Calculated properties

Formula; Space group; Functional; Magnetic moment [μB per atom]
Mn₃Rh₄Al; P4/mmm; r²SCAN; 0.00
CrRhO3; R3c; r2SCAN+rVV10; 0.60
HeSiO2; P3121; PBE0; 0.00
K5Mn6Sb4As2; I4/mmm; PBE; 0.00